r²SCAN predicts that silicon-site antimony (Sb_Si) in CaSiN2 [#122] (1-in-16 replacement) has a substitution energy of 6.4 eV. HSE predicts that tin-site indium (In_Sn) in V3Sn [#123] (1-in-8 replacement) has a substitution energy of 0.8 eV. HSE gives platinum-site aluminum (Al_Pt) in TaPt2 [#139] (1-in-18 replacement) a substitution energy of 0.2 eV. GGA-PBEsol gives silicon-site copper (Cu_Si) in Ta2Si [#140] (1-in-8 replacement) a substitution energy of 1.3 eV. GGA-PBEsol gives In substituting for Cd in CdZn3Se3Te [R3m] (1 in 4) a substitution energy of 1.0 eV. BEEF-vdW gives Zn substituting for Al in Ta5Al3C [P-31m] (1 in 18) (remark: doubtful: it includes the strain energy of another functional's geometry) a substitution energy of 0.7 eV. LDA gives aluminum-site lithium (Li_Al) in D0c Pt3Al (1-in-8 replacement) (remark: doubtful: it includes the strain energy of another functional's geometry) a substitution energy of 1.6 eV. PET-MAD-S 1.6 (machine-learned potential) predicts that carbon-site sulfur (S_C) in Si5C [#115] (1-in-8 replacement) has a substitution energy of -0.5 eV. r2SCAN+D3(BJ) predicts that Ta substituting for Ge in Sc5Ge3 [P63/mcm] (1 in 12) has a substitution energy of 4.3 eV. PET-OMat-S (machine-learned potential) gives arsenic-site germanium (Ge_As) (site 1 of 2) in In2Al2PAs3 [#38] (1-in-12 replacement) a substitution energy of 1.3 eV. r²SCAN gives bismuth-site antimony (Sb_Bi) in PtBiSe [#198] (1-in-8 replacement) a substitution energy of -0.2 eV. r²SCAN gives Pb substituting for Sb (site 4 of 6) in a sheet of Sb2SSeTe (1 in 18) (remark: doubtful: the cells may differ in a second way, such as a distortion that only some of them made, so their differences needn't come from the stated change) a substitution energy of -0.8 eV. MS0 gives lutetium-site tantalum (Ta_Lu) in zircon LuVO4 (1-in-6 replacement) (remark: doubtful: it includes the strain energy of another functional's geometry) a substitution energy of 4.1 eV. HSE predicts that Ge substituting for Ga (next to 3 As and 1 Sb) in InGa4As3Sb2 [R3m] (1 in 12) (remark: doubtful: it includes the strain energy of another functional's geometry) has a substitution energy of 1.5 eV. r2SCAN+rVV10 gives zinc-site mercury (Hg_Zn) in Zr3RuZn2 [#164] (1-in-12 replacement) a substitution energy of 0.5 eV. PET-OMat-S (machine-learned potential) predicts that titanium-site hafnium (Hf_Ti) in Pb2TiNbO6 [#123] (1-in-4 replacement) has a substitution energy of -1.1 eV.